Calculated properties

NiCoAs2 in P-3m1
functional: PBE
ΔH_f: -0.3 eV atom⁻¹